Simulation summary

a shorted capacitor of polar (Pca21) Hf0.5Zr0.5O2 (001) between W(110) electrodes, 8 cation planes thick, ordered alloy, bcc W strained to fit the film, abrupt single-domain model, polarization counted from cubic fluorite, with 1/2 H added for each outermost cation at its top interface, polarized away from the top interface, at the interface that the polarization points toward | r2SCAN+rVV10 (remark: not checked against measurements) | distance from the film's outermost cations to the electrode's first plane 2.56 Å | buckling of the electrode's first plane 0.35 Å | Bader charge of the nearer half of the electrode -0.07 e/nm² | mean Bader charge of the film's outermost O -1.26 e | greatest height of the film's O beyond its outermost cations 0.91 Å
shorted TiN/PbTiO3/TiN ferroelectric capacitor (tetragonal P4mm film, all layers (001)-oriented), 16 cation planes thick, ending in TiO2 below and PbO above, rock-salt TiN strained to fit the film, abrupt single-domain model, polarized away from the top interface, at the interface that the polarization points away from | r2SCAN+rVV10 (remark: not checked against measurements; the electrode is strained by up to 8.1%) | distance from the film's outermost cations to the electrode's first plane 2.94 Å | buckling of the electrode's first plane 0.90 Å | Bader charge of the nearer half of the electrode 3.21 e/nm² | mean Bader charge of the film's outermost O -1.21 e | greatest height of the film's O beyond its outermost cations 0.61 Å
Mo/o-Hf0.5Zr0.5O2/Mo stack in short circuit ((001)-oriented Pca2_1 film, (110)-oriented metal), 8 cation planes thick, ordered alloy, bcc Mo strained to fit the film, abrupt single-domain model, polarization counted from cubic fluorite, with Y in place of all the outermost cations and 1/2 O removed for each outermost cation at its top interface, polarized toward the top interface, at the interface that the polarization points away from | r2SCAN+rVV10 (remark: not checked against measurements) | distance from the film's outermost cations to the electrode's first plane 2.77 Å | buckling of the electrode's first plane 0.28 Å | Bader charge of the nearer half of the electrode 2.97 e/nm² | mean Bader charge of the film's outermost O -1.25 e | greatest height of the film's O beyond its outermost cations 1.45 Å
(001)-oriented SrRuO3/P4mm-PbTiO3/SrRuO3 heterostructure with SrO-terminated electrodes under short-circuit boundary conditions, 17 cation planes thick, ending in TiO2, cubic perovskite SrRuO3 strained to fit the film, abrupt single-domain model, with Zr in place of all the outermost cations at its top interface, polarized toward the top interface, at the interface that the polarization points away from | r2SCAN+rVV10 (remark: not checked against measurements) | distance from the film's outermost cations to the electrode's first plane 2.07 Å | buckling of the electrode's first plane 0.25 Å | Bader charge of the nearer half of the electrode 2.50 e/nm² | mean Bader charge of the film's outermost O -1.29 e | greatest height of the film's O beyond its outermost cations 0.25 Å
tetragonal P4mm PbTiO3(001) ferroelectric capacitor with Pt(001) electrodes under short-circuit boundary conditions, 17 cation planes thick, ending in PbO, fcc Pt strained to fit the film, single domain, with Ba in place of all the outermost cations at its top interface, polarized away from the top interface, at the interface that the polarization points away from | r2SCAN+rVV10 (remark: not checked against measurements; an interface reacted) | distance from the film's outermost cations to the electrode's first plane 2.91 Å | buckling of the electrode's first plane 0.38 Å | Bader charge of the nearer half of the electrode 0.81 e/nm² | mean Bader charge of the film's outermost O -1.06 e | greatest height of the film's O beyond its outermost cations 0.75 Å
Al(111)/w-Al0.67Sc0.33N(0001)/Al(111) capacitor in short circuit, 8 cation planes thick, ordered alloy with zigzag chains of the rarer cation, fcc Al strained to fit the film, abrupt single-domain model, with 1/3 H added for each outermost cation at its top interface, polarized toward the top interface, at the interface that the polarization points away from | r2SCAN+rVV10 (remark: not checked against measurements; an electrode reconstructed) | distance from the film's outermost cations to the electrode's first plane 2.58 Å | buckling of the electrode's first plane 0.87 Å | Bader charge of the nearer half of the electrode 5.56 e/nm² | mean Bader charge of the film's outermost N -2.29 e | greatest height of the film's N beyond its outermost cations 0.58 Å
a shorted capacitor of tetragonal (P4mm) BaTiO3 (001) between SrO-ended SrRuO3(001) electrodes, 25 cation planes thick, ending in TiO2, cubic perovskite SrRuO3 strained to fit the film, abrupt single-domain model, at the interface that the polarization points away from | r2SCAN+rVV10 (remark: not checked against measurements) | distance from the film's outermost cations to the electrode's first plane 1.96 Å | buckling of the electrode's first plane 0.09 Å | Bader charge of the nearer half of the electrode 1.72 e/nm² | mean Bader charge of the film's outermost O -1.31 e | greatest height of the film's O beyond its outermost cations 0.11 Å
a shorted capacitor of polar (Pca21) Hf0.5Zr0.5O2 (001) between Ti-ended TiN(111) electrodes, 8 cation planes thick, ordered alloy, rock-salt TiN strained to fit the film, abrupt single-domain model, polarization counted from cubic fluorite, with Ti in place of all the outermost cations at its top interface, polarized toward the top interface, at the interface that the polarization points away from | r2SCAN+rVV10 (remark: not checked against measurements; the film became distorted at an interface) | distance from the film's outermost cations to the electrode's first plane 2.77 Å | buckling of the electrode's first plane 0.17 Å | Bader charge of the nearer half of the electrode 6.13 e/nm² | mean Bader charge of the film's outermost O -1.40 e | greatest height of the film's O beyond its outermost cations 1.67 Å
MFM capacitor of tetragonal (P4mm) PbTiO3 (001) with its Ir-terminated IrAl(001) top and bottom electrodes shorted, 16 cation planes thick, ending in TiO2 below and PbO above, CsCl-type IrAl strained to fit the film, abrupt single-domain model, polarized toward the top interface, at the interface that the polarization points toward | r2SCAN+rVV10 (remark: not checked against measurements; the electrode is strained by up to 8.3%) | distance from the film's outermost cations to the electrode's first plane 2.66 Å | buckling of the electrode's first plane 0.03 Å | Bader charge of the nearer half of the electrode -1.85 e/nm² | mean Bader charge of the film's outermost O -1.15 e | greatest height of the film's O beyond its outermost cations -0.49 Å
Pt(111)/w-Al0.67Sc0.33N(0001)/Pt(111) capacitor in short circuit, 8 cation planes thick, ordered alloy with zigzag chains of the rarer cation, fcc Pt strained to fit the film, abrupt single-domain model, with 1/3 N removed and 1/3 O added for each outermost cation at its top interface, polarized toward the top interface, at the interface that the polarization points away from | r2SCAN+rVV10 (remark: not checked against measurements) | distance from the film's outermost cations to the electrode's first plane 2.57 Å | buckling of the electrode's first plane 0.39 Å | Bader charge of the nearer half of the electrode 0.57 e/nm² | mean Bader charge of the film's outermost N -1.83 e | greatest height of the film's N beyond its outermost cations 0.49 Å
short-circuited CoSi2/o-ZrO2/CoSi2 heterostructure (polar Pca2_1 phase, Co-terminated electrodes, all layers (001)-oriented), 8 cation planes thick, fluorite-type CoSi2 strained to fit the film, abrupt single-domain model, polarization counted from cubic fluorite, at the interface that the polarization points away from | r2SCAN+rVV10 (remark: not checked against measurements) | distance from the film's outermost cations to the electrode's first plane 2.40 Å | buckling of the electrode's first plane 0.00 Å | Bader charge of the nearer half of the electrode 3.01 e/nm² | mean Bader charge of the film's outermost O -1.26 e | greatest height of the film's O beyond its outermost cations 1.28 Å